Calculated properties

We ran DD-PBE0 on Cl on O's site in amorphous In-Ga-Zn oxide (In:Ga:Zn = 1:1:2) (remark: a learned potential made the glass; not checked against measurements; the sites that gave a value needn't be typical) and found that its standard deviation over sites of the reaction energy of filling the O vacancy (from ½Cl2, charge 0 when empty and +1 when filled, Fermi level at the conduction band minimum) is 0.33 eV.
We ran HSE06 on the O-site Cl dopant in amorphous InGaZnO (In/Ga/Zn = 3/1/1) (remark: a learned potential made the glass; not checked against measurements) and found that its standard deviation over sites of the reaction energy of filling the O vacancy (from ½Cl2, charge 0 when empty and +1 when filled, Fermi level at the conduction band minimum) is 0.55 eV and its standard deviation over sites of the reaction energy of filling the O vacancy (from ½Cl2, charge +2 when empty and +1 when filled, Fermi level at the conduction band minimum) is 0.64 eV.